{"compound": "HfGe3O8", "space_group": "Cmmm", "system": "-2.4% equibiaxial strain in (001)", "method": "r2SCAN meta-GGA", "E(ε) − E(0) [meV/atom]": 16.36, "⟨σ_∥⟩ (tension positive) [GPa]": -10.81}
{"compound": "Sn5CaBa4O15", "space_group": "P4/mmm", "method": "r2SCAN meta-GGA", "m_e* [m_e]": 0.21}
{"compound": "Re2SSe3", "space_group": "P3m1", "method": "DFT (PBE)", "N(E) within ~0.2 eV of E_F [states/eV per atom]": 0.702}
{"compound": "Si3GeSSe7", "system": "2D form", "method": "DFT (PBEsol)", "remark": "doubtful", "workfunction [eV]": 5.5}